Calculated properties

crystal & case & functional & d_min(Ag–Te), q = -2 [Å] & Ag off-site displacement, q = -2 [Å] \\
\hline
alpha-antimony telluride & substitutional Ag on the Sb site (Ag_Sb) & hybrid DFT (HSE06) & 2.85 & 0.34 \\